Simulation summary

SrPdSb in P-6m2 / r²SCAN+rVV10 / mean atomic volume: 26.8 Å³ per atom
Zr3Co8Cu in R3m, no spin / r2SCAN / mean atomic volume: 12.8 Å³ per atom